First-principles data

F transport along the coincidence interface of Rh(111) with TaN(0001) of WC type, N-terminated (surface cell ratio 16:13, misorientation 13.9°, ε1 = 1.5% and ε2 = 1.5% in TaN) was studied in RPBE (remark: the same calculation in r2SCAN missed its lab check; an idealized interface), where its Em of the F–vacancy complex on Rh sites, ∥ [-101] equals 1.70 eV and its Em of the F–vacancy complex on Rh sites, ∥ [1-21] equals 1.70 eV.